First-principles data

Crystal	Space group	System	Method	Result
LiBSe2	I-42d	temperature: 300, grain: 20	Boltzmann equation in r²SCAN+rVV10	mean lattice thermal conductivity at 300 K by the Boltzmann equation in r2SCAN 10.50 W/(m K); lattice thermal conductivity in its worst direction at 300 K by the Boltzmann equation in r2SCAN 10.09 W/(m K); ratio of the best direction's lattice thermal conductivity to the worst's at 300 K by the Boltzmann equation in r2SCAN 1.12; mean width of the phonons, as a share of their frequency, at 300 K by the Boltzmann equation in r2SCAN 1.30 %; share of the lattice thermal conductivity that is tunnelling between modes at 300 K by the Boltzmann equation in r2SCAN 2.00 %; mean lattice thermal conductivity in r2SCAN with dispersion forces at 300 K in grains of 20 nm 3.3 W/(m K)
Nb6InSi (niobium indium silicide)	Pmna, orthorhombic	-	DFT-r2SCAN	spread of the superconducting gap over the Fermi surface in r2SCAN 31 %; coherence length without defects in r2SCAN 5 nm; London penetration depth without defects in r2SCAN 100 nm; product of λ and the phonons' mean square energy in r2SCAN 453 meV²; logarithmic mean energy of the phonons that couple in r2SCAN 14.8 meV